First-principles data

r2SCAN gives tetragonal Zn₂GeTe₄ in I4̄2m, No. 121 an ordinary refractive index of 3.066 and a refractive index for light polarized along the c axis of 3.138.
PBEsol gives orthorhombic Mn₂CoIn in Imm2, No. 44 an electron-phonon resistivity at 300 K of 98 uOhm cm.
r2SCAN gives monoclinic Ca₂Ag₃RuO₆ in C2/m, No. 12 a phonon contribution to the Helmholtz free energy (T = 50 K) of 55 meV/atom, a phonon contribution to the Helmholtz free energy (T = 100 K) of 52 meV/atom, a phonon contribution to the Helmholtz free energy (T = 200 K) of 38 meV/atom, a phonon contribution to the Helmholtz free energy (T = 298 K) of 17 meV/atom, a phonon contribution to the Helmholtz free energy (T = 600 K) of -88 meV/atom and a phonon contribution to the Helmholtz free energy (T = 1000 K) of -284 meV/atom.
r2SCAN predicts that tetragonal CeRuAsO in P4/nmm, No. 129 has a mean atomic volume of 17 Å³ per atom.